Computed values

[r2SCAN meta-GGA] beryllium in P63/mmc: phonon resistivity ρph parallel to c at T = 300 K = 3.935 micro-ohm cm, electron-phonon mass enhancement parameter λ = 0.165 [experimental value: resistivity 3.58 μΩ cm (hexagonal, single crystal, along c, 273 K), electron–phonon coupling constant 0.23 (by McMillan's formula, from measured Tc with mu* = 0.13)]
[DFT (PBEsol)] HfTaC2 in P4/mmm, SL with (m, n) = (1, 1): phonon resistivity ρph parallel to c at T = 300 K = 12.50 micro-ohm cm, electron-phonon mass enhancement parameter λ = 0.553, average distance an electron travels between collisions at 300 K = 6.986 nm
[DFT (PBEsol)] α-Zr in P63/mmc, +2% biaxial strain in the (0001) plane: phonon resistivity ρph parallel to c at T = 300 K = 49.80 micro-ohm cm, electron-phonon mass enhancement parameter λ = 0.694, average distance an electron travels between collisions at 300 K = 2.948 nm [experimental value: unstrained Zr (hcp, P63/mmc): electron–phonon coupling constant 0.41; unstrained Zr (α, P63/mmc): resistivity 41 μΩ cm (293 K)]
[r2SCAN meta-GGA] α-calcium, (111)-plane biaxial strain: +1% (remark: doubtful): phonon resistivity ρph parallel to c at T = 300 K = 5.538 micro-ohm cm, electron-phonon mass enhancement parameter λ = 0.126 [experimental value: unstrained Ca (fcc, Fm-3m): resistivity 3.43 μΩ cm]